Relaxed structures from a DFT study of B on C's site at the C core of the Lomer edge dislocation in SiC (F-43m)

They can include metastable forms and reference structures, such as a clean host or a free molecule. Learned potentials proposed many of the starting structures, and made any amorphous part.

The defect in the dipole's cell (BC279Si280, charge -1), relaxed in r2SCAN:
560
Lattice="15.3561 -15.482 -1.5404 15.3562 15.482 1.5401 0 0 12.3218" pbc="T T T"
Si 15.316 -13.82 0
C 13.927 -12.653 0
C 16.973 -12.725 0
Si 15.745 -9.398 0
Si 18.827 -9.443 0
Si 12.733 -9.322 0
Si 9.725 -9.22 0
C 20.432 -8.354 0
C 14.276 -8.264 0
C 17.314 -8.305 0
C 8.187 -8.198 0
C 11.27 -8.207 0
Si 6.649 -5.164 0
Si 9.726 -5.164 0
Si 12.735 -5.072 0
Si 15.731 -4.99 0
Si 18.821 -4.95 0
Si 21.966 -4.88 0
Si 25.121 -4.88 0
C 8.187 -4.176 0
C 5.178 -4.058 0
C 11.197 -4.058 0
C 14.164 -3.906 0
C 17.215 -3.862 0
C 20.339 -3.795 0
C 26.749 -3.795 0
C 23.544 -3.697 0
Si 7.037 -1.039 0
Si 9.337 -1.039 0
Si 4.176 -0.678 0
Si 12.198 -0.678 0
Si 1.124 -0.583 0
Si 15.251 -0.583 0
Si 18.357 -0.516 -0.001
Si 28.731 -0.516 -0.001
Si 21.554 -0.369 -0.004
Si 25.533 -0.369 -0.004
C 15.069 -14.907 1.54
Si 14.07 -11.564 1.539
Si 17.122 -11.632 1.54
C 18.76 -10.561 1.54
C 15.665 -10.489 1.541
C 12.678 -10.374 1.541
Si 8.187 -7.188 1.54
Si 11.272 -7.189 1.54
Si 14.286 -7.197 1.54
Si 17.324 -7.194 1.54
Si 20.435 -7.205 1.54
Si 23.543 -7.208 1.54
C 6.641 -6.176 1.54
C 9.734 -6.176 1.54
C 12.778 -6.116 1.54
C 15.788 -6.083 1.54
C 18.867 -6.077 1.54
C 21.988 -6.038 1.54
Si 8.187 -3.175 1.54
Si 5.25 -3.017 1.54
Si 11.124 -3.017 1.54
Si 14.041 -2.822 1.54
Si 17.097 -2.759 1.54
Si 20.259 -2.667 1.54
Si 26.829 -2.667 1.54
Si 23.544 -2.537 1.54
C 6.771 -2.048 1.54
C 9.604 -2.048 1.54
C 3.929 -1.758 1.54
C 12.445 -1.758 1.54
C 15.464 -1.671 1.54
C 18.559 -1.614 1.54
C 28.528 -1.614 1.54
C 21.771 -1.487 1.54
C 25.316 -1.487 1.54
Si 6.234 1.435 1.54
Si 10.141 1.435 1.54
Si 3.048 1.598 1.54
Si 13.326 1.598 1.54
Si 16.415 1.662 1.54
Si 19.438 1.757 1.54
Si 27.649 1.757 1.54
Si 22.257 2.072 1.54
Si 24.83 2.073 1.54
C 8.187 2.409 1.54
C 4.781 2.655 1.54
C 11.594 2.655 1.54
C 14.758 2.757 1.54
C 17.804 2.829 1.54
C 20.68 3.044 1.54
C 26.407 3.044 1.54
B 23.543 3.358 1.54
Si 6.622 5.945 1.54
Si 9.753 5.945 1.54
Si 12.904 6.039 1.54
Si 15.986 6.084 1.54
Si 18.997 6.16 1.54
Si 22.006 6.262 1.54
C 8.187 7.109 1.54
C 11.299 7.127 1.54
C 14.417 7.176 1.54
C 17.455 7.217 1.54
C 20.461 7.275 1.54
Si 18.996 10.41 1.54
Si 12.91 10.532 1.54
Si 15.999 10.492 1.54
C 14.516 11.62 1.54
C 17.566 11.576 1.54
Si 15.309 -13.82 3.08
C 13.914 -12.653 3.08
C 16.968 -12.725 3.08
Si 15.746 -9.397 3.08
Si 18.827 -9.443 3.08
Si 12.735 -9.319 3.08
Si 9.735 -9.195 3.088
C 20.432 -8.355 3.081
C 14.277 -8.263 3.081
C 17.314 -8.305 3.081
C 8.187 -8.186 3.087
C 11.278 -8.194 3.089
Si 6.649 -5.162 3.08
Si 9.726 -5.162 3.08
Si 12.735 -5.071 3.08
Si 15.732 -4.989 3.08
Si 18.821 -4.95 3.08
Si 21.966 -4.88 3.081
Si 25.121 -4.88 3.081
C 8.187 -4.175 3.08
C 5.178 -4.057 3.08
C 11.197 -4.057 3.08
C 14.165 -3.905 3.08
C 17.215 -3.862 3.081
C 20.339 -3.795 3.081
C 26.749 -3.795 3.081
C 23.544 -3.697 3.081
Si 7.037 -1.039 3.08
Si 9.337 -1.039 3.08
Si 4.176 -0.677 3.08
Si 12.198 -0.677 3.08
Si 1.124 -0.583 3.08
Si 15.251 -0.583 3.08
Si 18.357 -0.516 3.081
Si 28.731 -0.516 3.081
Si 21.554 -0.369 3.084
Si 25.533 -0.369 3.084
C 5.897 0.377 3.08
C 10.478 0.377 3.08
C 2.799 0.515 3.08
C 13.576 0.515 3.08
C 16.662 0.575 3.08
C 19.758 0.668 3.082
C 27.329 0.669 3.082
C 22.727 1.042 3.099
C 24.361 1.042 3.099
Si 8.187 3.577 3.081
Si 4.906 3.761 3.08
Si 11.468 3.761 3.08
Si 14.609 3.85 3.08
Si 17.661 3.917 3.079
Si 20.619 4.101 3.075
Si 26.468 4.101 3.075
Si 23.544 4.306 3.114
C 6.596 4.782 3.081
C 9.778 4.782 3.081
C 12.97 4.921 3.081
C 16.066 4.993 3.081
C 19.053 5.108 3.082
C 21.999 5.295 3.104
C 25.088 5.296 3.104
Si 11.296 8.277 3.081
Si 14.407 8.288 3.081
Si 17.445 8.285 3.08
Si 20.459 8.293 3.08
C 9.743 9.444 3.081
C 12.864 9.405 3.081
C 15.943 9.399 3.081
C 18.953 9.365 3.08
Si 14.633 12.723 3.08
Si 17.689 12.66 3.08
C 16.267 13.811 3.08
C 15.065 -14.907 4.621
Si 14.069 -11.565 4.62
Si 17.12 -11.632 4.62
C 18.759 -10.561 4.621
C 15.663 -10.49 4.621
C 12.675 -10.374 4.621
Si 8.187 -7.177 4.622
Si 11.276 -7.179 4.624
Si 14.286 -7.195 4.621
Si 17.324 -7.194 4.621
Si 20.435 -7.205 4.621
Si 23.543 -7.209 4.621
C 6.639 -6.17 4.623
C 9.736 -6.17 4.623
C 12.782 -6.111 4.623
C 15.788 -6.082 4.621
C 18.867 -6.077 4.621
C 21.988 -6.039 4.621
Si 8.187 -3.173 4.62
Si 5.25 -3.016 4.62
Si 11.125 -3.015 4.62
Si 14.042 -2.821 4.62
Si 17.098 -2.759 4.621
Si 20.258 -2.671 4.623
Si 26.83 -2.671 4.623
Si 23.544 -2.54 4.622
C 6.771 -2.047 4.62
C 9.604 -2.047 4.62
C 3.929 -1.758 4.62
C 12.446 -1.758 4.62
C 15.465 -1.67 4.621
C 18.559 -1.615 4.622
C 28.528 -1.615 4.621
C 21.769 -1.493 4.625
C 25.319 -1.493 4.625
Si 6.232 1.435 4.621
Si 10.142 1.435 4.621
Si 3.045 1.597 4.621
Si 13.33 1.597 4.62
Si 16.422 1.662 4.62
Si 19.445 1.758 4.618
Si 27.642 1.758 4.618
Si 22.262 2.084 4.617
Si 24.826 2.084 4.617
C 8.187 2.409 4.621
C 4.779 2.655 4.621
C 11.596 2.655 4.621
C 14.763 2.757 4.621
C 17.817 2.829 4.62
C 20.704 3.047 4.62
C 26.383 3.047 4.619
Si 6.622 5.945 4.621
Si 9.753 5.945 4.621
Si 12.904 6.039 4.621
Si 15.985 6.084 4.62
Si 18.996 6.163 4.62
Si 21.996 6.287 4.628
C 8.187 7.109 4.621
C 11.299 7.127 4.621
C 14.417 7.176 4.621
C 17.454 7.218 4.622
C 20.453 7.288 4.629
Si 18.996 10.411 4.62
Si 12.91 10.532 4.621
Si 15.999 10.492 4.621
C 14.516 11.62 4.621
C 17.566 11.577 4.62
C 23.544 3.325 4.652
Si 15.309 -13.821 6.161
C 13.914 -12.653 6.161
C 16.967 -12.725 6.161
Si 15.745 -9.398 6.161
Si 18.826 -9.443 6.161
Si 12.734 -9.32 6.161
Si 9.73 -9.202 6.161
C 20.431 -8.355 6.161
C 14.276 -8.264 6.161
C 17.313 -8.306 6.161
C 8.187 -8.187 6.161
C 11.273 -8.2 6.161
Si 6.648 -5.157 6.161
Si 9.726 -5.157 6.161
Si 12.738 -5.067 6.161
Si 15.732 -4.989 6.161
Si 18.821 -4.951 6.162
Si 21.966 -4.882 6.161
Si 25.121 -4.882 6.161
C 8.187 -4.172 6.161
C 5.176 -4.054 6.161
C 11.198 -4.054 6.161
C 14.167 -3.903 6.161
C 17.215 -3.862 6.161
C 20.338 -3.797 6.162
C 26.749 -3.797 6.162
C 23.544 -3.699 6.162
Si 7.037 -1.039 6.161
Si 9.338 -1.039 6.161
Si 4.175 -0.677 6.161
Si 12.2 -0.677 6.161
Si 1.122 -0.583 6.161
Si 15.253 -0.583 6.161
Si 18.359 -0.516 6.161
Si 28.728 -0.516 6.16
Si 21.555 -0.367 6.16
Si 25.533 -0.367 6.16
C 5.896 0.377 6.161
C 10.479 0.377 6.161
C 2.797 0.515 6.161
C 13.577 0.515 6.161
C 16.666 0.575 6.161
C 19.762 0.671 6.161
C 27.325 0.671 6.161
C 22.725 1.064 6.164
C 24.362 1.064 6.164
Si 8.187 3.576 6.161
Si 4.906 3.761 6.161
Si 11.469 3.76 6.161
Si 14.611 3.849 6.161
Si 17.662 3.917 6.16
Si 20.615 4.099 6.159
Si 26.472 4.1 6.158
Si 23.544 4.29 6.17
C 6.596 4.782 6.161
C 9.779 4.782 6.161
C 12.972 4.92 6.161
C 16.068 4.992 6.161
C 19.056 5.108 6.161
C 22.012 5.276 6.166
C 25.075 5.277 6.165
Si 11.296 8.277 6.161
Si 14.407 8.288 6.161
Si 17.444 8.286 6.161
Si 20.455 8.303 6.164
C 9.743 9.443 6.161
C 12.864 9.405 6.161
C 15.942 9.4 6.161
C 18.949 9.371 6.163
Si 14.633 12.723 6.161
Si 17.689 12.661 6.161
C 16.266 13.812 6.161
C 15.065 -14.907 7.701
Si 14.069 -11.565 7.702
Si 17.12 -11.632 7.701
C 18.759 -10.561 7.701
C 15.663 -10.49 7.701
C 12.675 -10.374 7.701
Si 8.187 -7.177 7.7
Si 11.276 -7.179 7.698
Si 14.286 -7.196 7.701
Si 17.324 -7.194 7.701
Si 20.434 -7.206 7.701
Si 23.543 -7.21 7.701
C 6.639 -6.17 7.7
C 9.736 -6.17 7.7
C 12.782 -6.111 7.699
C 15.788 -6.082 7.701
C 18.866 -6.079 7.701
C 21.988 -6.04 7.701
Si 8.187 -3.173 7.702
Si 5.25 -3.015 7.702
Si 11.125 -3.015 7.702
Si 14.043 -2.821 7.702
Si 17.098 -2.759 7.701
Si 20.258 -2.669 7.701
Si 26.829 -2.669 7.701
Si 23.544 -2.54 7.701
C 6.771 -2.047 7.702
C 9.604 -2.047 7.702
C 3.928 -1.758 7.702
C 12.446 -1.757 7.702
C 15.466 -1.67 7.702
C 18.56 -1.614 7.701
C 28.527 -1.614 7.701
C 21.772 -1.487 7.701
C 25.316 -1.486 7.701
Si 6.232 1.435 7.701
Si 10.143 1.435 7.701
Si 3.044 1.597 7.701
Si 13.33 1.597 7.701
Si 16.422 1.661 7.701
Si 19.444 1.757 7.701
Si 27.643 1.757 7.701
Si 22.258 2.083 7.701
Si 24.829 2.083 7.701
C 8.187 2.409 7.701
C 4.778 2.655 7.701
C 11.596 2.655 7.701
C 14.764 2.757 7.701
C 17.817 2.829 7.701
C 20.703 3.048 7.701
C 26.384 3.048 7.701
C 23.544 3.323 7.701
Si 6.621 5.944 7.701
Si 9.753 5.944 7.701
Si 12.905 6.038 7.701
Si 15.986 6.084 7.701
Si 18.997 6.162 7.701
Si 22.001 6.28 7.701
C 8.187 7.108 7.701
C 11.299 7.127 7.701
C 14.418 7.176 7.701
C 17.455 7.218 7.701
C 20.458 7.281 7.701
Si 18.993 10.415 7.701
Si 12.91 10.531 7.702
Si 15.999 10.493 7.701
C 14.515 11.62 7.702
C 17.564 11.579 7.701
Si 15.309 -13.82 9.242
C 13.914 -12.652 9.242
C 16.968 -12.725 9.242
Si 15.745 -9.398 9.242
Si 18.827 -9.443 9.241
Si 12.735 -9.319 9.242
Si 9.735 -9.195 9.234
C 20.432 -8.355 9.241
C 14.277 -8.264 9.241
C 17.313 -8.305 9.241
C 8.187 -8.186 9.235
C 11.278 -8.194 9.233
Si 6.649 -5.162 9.243
Si 9.726 -5.162 9.242
Si 12.735 -5.071 9.242
Si 15.732 -4.99 9.241
Si 18.82 -4.951 9.241
Si 21.966 -4.882 9.241
Si 25.121 -4.882 9.241
C 8.187 -4.175 9.242
C 5.178 -4.057 9.242
C 11.197 -4.057 9.242
C 14.165 -3.905 9.242
C 17.215 -3.862 9.241
C 20.338 -3.797 9.24
C 26.749 -3.797 9.24
C 23.544 -3.699 9.24
Si 7.037 -1.039 9.242
Si 9.337 -1.039 9.242
Si 4.175 -0.677 9.242
Si 12.2 -0.677 9.242
Si 1.122 -0.583 9.242
Si 15.253 -0.583 9.242
Si 18.359 -0.516 9.242
Si 28.728 -0.516 9.242
Si 21.554 -0.367 9.242
Si 25.533 -0.367 9.242
C 5.896 0.377 9.242
C 10.479 0.377 9.242
C 2.797 0.515 9.242
C 13.577 0.515 9.242
C 16.666 0.575 9.242
C 19.762 0.671 9.242
C 27.325 0.671 9.241
C 22.725 1.064 9.238
C 24.362 1.064 9.238
Si 8.187 3.576 9.242
Si 4.906 3.761 9.242
Si 11.469 3.761 9.242
Si 14.611 3.85 9.242
Si 17.662 3.917 9.242
Si 20.615 4.099 9.244
Si 26.473 4.099 9.244
Si 23.544 4.29 9.232
C 6.596 4.782 9.242
C 9.779 4.782 9.242
C 12.972 4.92 9.241
C 16.068 4.992 9.241
C 19.056 5.108 9.241
C 22.012 5.276 9.237
C 25.075 5.277 9.237
Si 11.297 8.276 9.241
Si 14.407 8.287 9.242
Si 17.445 8.286 9.241
Si 20.455 8.303 9.239
C 9.743 9.442 9.241
C 12.865 9.403 9.241
C 15.943 9.399 9.241
C 18.949 9.371 9.239
Si 14.633 12.723 9.242
Si 17.688 12.661 9.242
C 16.265 13.812 9.242
C 15.069 -14.907 10.781
Si 14.07 -11.564 10.783
Si 17.122 -11.632 10.782
C 18.76 -10.561 10.782
C 15.665 -10.489 10.781
C 12.678 -10.374 10.781
Si 8.187 -7.188 10.782
Si 11.272 -7.189 10.782
Si 14.286 -7.197 10.782
Si 17.324 -7.194 10.782
Si 20.435 -7.205 10.782
Si 23.543 -7.209 10.782
C 6.641 -6.176 10.782
C 9.734 -6.176 10.782
C 12.778 -6.116 10.782
C 15.788 -6.083 10.781
C 18.867 -6.077 10.781
C 21.988 -6.039 10.782
Si 8.187 -3.174 10.782
Si 5.25 -3.017 10.782
Si 11.124 -3.017 10.782
Si 14.042 -2.822 10.782
Si 17.097 -2.76 10.781
Si 20.258 -2.67 10.78
Si 26.83 -2.671 10.779
Si 23.544 -2.54 10.78
C 6.771 -2.048 10.782
C 9.604 -2.048 10.782
C 3.929 -1.758 10.782
C 12.445 -1.758 10.782
C 15.465 -1.671 10.782
C 18.559 -1.615 10.781
C 28.528 -1.615 10.781
C 21.769 -1.493 10.778
C 25.319 -1.493 10.778
Si 6.232 1.435 10.782
Si 10.142 1.435 10.782
Si 3.045 1.597 10.782
Si 13.33 1.597 10.782
Si 16.422 1.662 10.782
Si 19.445 1.758 10.784
Si 27.642 1.758 10.784
Si 22.262 2.084 10.785
Si 24.826 2.084 10.785
C 8.187 2.409 10.782
C 4.779 2.655 10.782
C 11.596 2.655 10.782
C 14.763 2.757 10.782
C 17.817 2.829 10.782
C 20.704 3.047 10.783
C 26.383 3.047 10.783
C 23.544 3.325 10.75
Si 6.622 5.944 10.782
Si 9.753 5.944 10.782
Si 12.904 6.038 10.782
Si 15.986 6.084 10.782
Si 18.996 6.163 10.782
Si 21.996 6.287 10.774
C 8.187 7.109 10.782
C 11.299 7.127 10.782
C 14.417 7.176 10.782
C 17.454 7.218 10.781
C 20.453 7.287 10.773
Si 18.996 10.411 10.782
Si 12.911 10.531 10.781
Si 15.999 10.492 10.782
C 14.516 11.62 10.781
C 17.566 11.577 10.782
C 5.897 0.377 12.322
C 10.478 0.377 12.322
C 2.799 0.515 12.322
C 13.575 0.515 12.322
C 16.662 0.575 12.322
C 19.758 0.668 12.32
C 27.329 0.669 12.32
C 22.727 1.042 12.303
C 24.361 1.042 12.303
Si 8.187 3.577 12.322
Si 4.906 3.761 12.322
Si 11.468 3.761 12.322
Si 14.609 3.85 12.322
Si 17.661 3.917 12.324
Si 20.619 4.101 12.327
Si 26.468 4.101 12.327
Si 23.544 4.306 12.288
C 6.596 4.782 12.322
C 9.778 4.782 12.322
C 12.97 4.921 12.322
C 16.066 4.992 12.322
C 19.054 5.108 12.321
C 21.999 5.295 12.298
C 25.088 5.296 12.298
Si 11.296 8.277 12.322
Si 14.407 8.288 12.322
Si 17.445 8.285 12.322
Si 20.459 8.293 12.322
C 9.743 9.443 12.322
C 12.864 9.405 12.322
C 15.943 9.399 12.322
C 18.953 9.365 12.322
Si 14.634 12.722 12.322
Si 17.689 12.66 12.322
C 16.266 13.811 12.322
